DFT results

* MgIn2GeN4 (I-42m): r2SCAN density-of-states mass of the electrons 0.14 mₑ, density-of-states mass of the holes 2.13 mₑ, electrons' least distance to the next band, among the states near their edge 2.73 eV, electron mass in the lightest direction 0.14 mₑ, electron mass in the heaviest direction 0.17 mₑ, distance from the electrons' edge to the other spin's 0.00 eV
* Mg4CN4 (Pnma): r2SCAN density-of-states mass of the electrons 0.45 mₑ, density-of-states mass of the holes 3.18 mₑ, electrons' least distance to the next band, among the states near their edge 0.65 eV, electron mass in the lightest direction 0.38 mₑ, electron mass in the heaviest direction 0.54 mₑ, distance from the electrons' edge to the other spin's 0.00 eV
* Li3SbS4 (Pmn2_1): a calculation of effective masses (r2SCAN on HSE06+D3's structure, without spin-orbit coupling) density-of-states mass of the electrons 2.59 mₑ, density-of-states mass of the holes 3.97 mₑ, mean hole mass 2.23 mₑ, electrons' least distance to the next band, among the states near their edge 0.00 eV, electron mass in the lightest direction 0.58 mₑ, electron mass in the heaviest direction 2.68 mₑ
* CdS (P63mc): r2SCAN+rVV10 density-of-states mass of the electrons 0.16 mₑ, density-of-states mass of the holes 2.10 mₑ, electrons' least distance to the next band, among the states near their edge 0.44 eV, electron mass in the lightest direction 0.16 mₑ, electron mass in the heaviest direction 0.16 mₑ, distance from the electrons' edge to the other spin's 0.00 eV [experiment: CdS (hexagonal, P63mc): electron mass = 0.21 m_e]
* NaPaO3 (Pm-3m): r2SCAN density-of-states mass of the electrons 2.97 mₑ, density-of-states mass of the holes 2.29 mₑ, electrons' least distance to the next band, among the states near their edge 0.39 eV, electron mass in the lightest direction 3.27 mₑ, electron mass in the heaviest direction 3.27 mₑ, distance from the electrons' edge to the other spin's 0.00 eV
* SnB2O3F2 (P31m): r2SCAN+rVV10 density-of-states mass of the electrons 2.44 mₑ, density-of-states mass of the holes 2.86 mₑ, electrons' least distance to the next band, among the states near their edge 1.16 eV, electron mass in the lightest direction 1.06 mₑ, electron mass in the heaviest direction 1.28 mₑ, distance from the electrons' edge to the other spin's 0.00 eV
* ordered In0.5Ga1.5O3 (Cm): r2SCAN density-of-states mass of the electrons 0.25 mₑ, density-of-states mass of the holes 7.09 mₑ, electrons' least distance to the next band, among the states near their edge 3.75 eV, electron mass in the lightest direction 0.24 mₑ, electron mass in the heaviest direction 0.27 mₑ, distance from the electrons' edge to the other spin's 0.00 eV
* HfCa2O4 (Pbam): r2SCAN+rVV10 density-of-states mass of the electrons 0.74 mₑ, density-of-states mass of the holes 3.42 mₑ, electrons' least distance to the next band, among the states near their edge 0.34 eV, electron mass in the lightest direction 0.46 mₑ, electron mass in the heaviest direction 1.19 mₑ, distance from the electrons' edge to the other spin's 0.00 eV
* FeSn2C6N6 (P-3): r2SCAN+rVV10, without spin-orbit coupling, at 300 K density-of-states mass of the electrons 5.01 mₑ, density-of-states mass of the holes 2.94 mₑ
* Al2AuCuO4 (P-6m2): r2SCAN density-of-states mass of the electrons 0.91 mₑ, density-of-states mass of the holes 3.86 mₑ, electrons' least distance to the next band, among the states near their edge 1.57 eV, electron mass in the lightest direction 0.41 mₑ, electron mass in the heaviest direction 1.45 mₑ, distance from the electrons' edge to the other spin's 0.00 eV
* rock-salt CaO (Fm-3m): r2SCAN, without spin-orbit coupling, at 300 K density-of-states mass of the electrons 1.34 mₑ, density-of-states mass of the holes 3.45 mₑ
* Ge3TeSe2 (P3m1): r2SCAN density-of-states mass of the electrons 0.78 mₑ, density-of-states mass of the holes 0.72 mₑ, mean hole mass in r2SCAN 0.22 mₑ, electrons' least distance to the next band, among the states near their edge 0.32 eV, electron mass in the lightest direction 0.12 mₑ, electron mass in the heaviest direction 0.31 mₑ
* W2InNaO8 (P2/c): r2SCAN+rVV10 density-of-states mass of the electrons 10.69 mₑ, density-of-states mass of the holes 7.14 mₑ, electrons' least distance to the next band, among the states near their edge 0.03 eV, electron mass in the lightest direction 3.60 mₑ, distance from the electrons' edge to the other spin's 0.00 eV, electrons' distance to the next band at their edge 0.26 eV
* beta-GaNaO2: r2SCAN density-of-states mass of the electrons 0.37 mₑ, density-of-states mass of the holes 4.51 mₑ, electrons' least distance to the next band, among the states near their edge 3.38 eV, electron mass in the lightest direction 0.36 mₑ, electron mass in the heaviest direction 0.39 mₑ, distance from the electrons' edge to the other spin's 0.00 eV
* LiGaSe2 (Pna21): r2SCAN+rVV10 density-of-states mass of the electrons 0.30 mₑ, density-of-states mass of the holes 1.09 mₑ, electrons' least distance to the next band, among the states near their edge 0.43 eV, electron mass in the lightest direction 0.27 mₑ, electron mass in the heaviest direction 0.37 mₑ, distance from the electrons' edge to the other spin's 0.00 eV
* α-AlO2H: r2SCAN+rVV10 density-of-states mass of the electrons 0.41 mₑ, density-of-states mass of the holes 3.72 mₑ, electrons' least distance to the next band, among the states near their edge 2.04 eV, electron mass in the lightest direction 0.41 mₑ, electron mass in the heaviest direction 0.42 mₑ, distance from the electrons' edge to the other spin's 0.00 eV
* CeSr2O4 (Pbam): a calculation of effective masses (r2SCAN on HSE06's structure, without spin-orbit coupling) density-of-states mass of the electrons 23.01 mₑ, density-of-states mass of the holes 3.50 mₑ, mean hole mass 4.10 mₑ, electrons' least distance to the next band, among the states near their edge 0.00 eV, electron mass in the lightest direction 11.52 mₑ, distance from the electrons' edge to the other spin's 0.00 eV
* ZnYAsO (P4/nmm): r2SCAN, without spin-orbit coupling, at 300 K density-of-states mass of the electrons 1.63 mₑ, density-of-states mass of the holes 2.82 mₑ
* TlNaO2 (R-3m): r2SCAN density-of-states mass of the electrons 0.26 mₑ, density-of-states mass of the holes 5.51 mₑ, mean hole mass in r2SCAN 2.82 mₑ, electrons' least distance to the next band, among the states near their edge 4.70 eV, electron mass in the lightest direction 0.26 mₑ, electron mass in the heaviest direction 0.29 mₑ
* BeTe (F-43m): r2SCAN, without spin-orbit coupling, at 300 K density-of-states mass of the electrons 1.07 mₑ, density-of-states mass of the holes 1.40 mₑ
* Na2MoO4 (Fd-3m): r2SCAN+rVV10 density-of-states mass of the electrons 17.44 mₑ, density-of-states mass of the holes 21.51 mₑ, electrons' least distance to the next band, among the states near their edge 0.00 eV, electron mass in the lightest direction 7.59 mₑ, electron mass in the heaviest direction 7.59 mₑ, distance from the electrons' edge to the other spin's 0.00 eV
* SrGaAsO (P63mc): r2SCAN density-of-states mass of the electrons 0.21 mₑ, density-of-states mass of the holes 1.20 mₑ, electrons' least distance to the next band, among the states near their edge 0.01 eV, electron mass in the lightest direction 0.09 mₑ, electron mass in the heaviest direction 1.32 mₑ, distance from the electrons' edge to the other spin's 0.00 eV
* WSr3O6 (R-3): r2SCAN+rVV10 density-of-states mass of the electrons 3.09 mₑ, density-of-states mass of the holes 13.96 mₑ, electrons' least distance to the next band, among the states near their edge 0.15 eV, electron mass in the lightest direction 1.49 mₑ, electron mass in the heaviest direction 1.71 mₑ, distance from the electrons' edge to the other spin's 0.00 eV
* Al2InN3 (Cmc2_1): r2SCAN, without spin-orbit coupling, at 300 K density-of-states mass of the electrons 0.28 mₑ, density-of-states mass of the holes 2.11 mₑ
* CdYRbS3 (Cmcm): r2SCAN+rVV10, without spin-orbit coupling, at 300 K density-of-states mass of the electrons 1.03 mₑ, density-of-states mass of the holes 2.56 mₑ
* BeZnO2 (I-42d): r2SCAN+rVV10 density-of-states mass of the electrons 0.38 mₑ, density-of-states mass of the holes 2.13 mₑ, electrons' least distance to the next band, among the states near their edge 2.88 eV, electron mass in the lightest direction 0.38 mₑ, electron mass in the heaviest direction 0.40 mₑ, distance from the electrons' edge to the other spin's 0.00 eV
* GaSc3O6 (Ia-3): r2SCAN+rVV10 density-of-states mass of the electrons 0.48 mₑ, density-of-states mass of the holes 18.96 mₑ, electrons' least distance to the next band, among the states near their edge 1.17 eV, electron mass in the lightest direction 0.49 mₑ, electron mass in the heaviest direction 0.49 mₑ, distance from the electrons' edge to the other spin's 0.00 eV
* SnZrO4 (P2/c): r2SCAN+rVV10 density-of-states mass of the electrons 1.50 mₑ, density-of-states mass of the holes 4.42 mₑ, electrons' least distance to the next band, among the states near their edge 0.32 eV, electron mass in the lightest direction 0.67 mₑ, electron mass in the heaviest direction 1.59 mₑ, distance from the electrons' edge to the other spin's 0.00 eV
* Ba3As2O8 (R-3m): r2SCAN density-of-states mass of the electrons 0.44 mₑ, density-of-states mass of the holes 6.07 mₑ, electrons' least distance to the next band, among the states near their edge 0.67 eV, electron mass in the lightest direction 0.39 mₑ, electron mass in the heaviest direction 0.47 mₑ, distance from the electrons' edge to the other spin's 0.00 eV
* MoCa3O6 (R-3): r2SCAN+rVV10 density-of-states mass of the electrons 4.85 mₑ, density-of-states mass of the holes 14.37 mₑ, electrons' least distance to the next band, among the states near their edge 0.09 eV, electron mass in the lightest direction 2.25 mₑ, electron mass in the heaviest direction 2.79 mₑ, distance from the electrons' edge to the other spin's 0.00 eV
* Sc4O4S3 (Amm2): r2SCAN+rVV10 density-of-states mass of the electrons 2.06 mₑ, density-of-states mass of the holes 0.92 mₑ, electrons' least distance to the next band, among the states near their edge 0.50 eV, electron mass in the lightest direction 0.14 mₑ, electron mass in the heaviest direction 42.65 mₑ, distance from the electrons' edge to the other spin's 0.00 eV
* BaGe4O9 (P321): r2SCAN, without spin-orbit coupling, at 300 K density-of-states mass of the electrons 0.39 mₑ, density-of-states mass of the holes 11.76 mₑ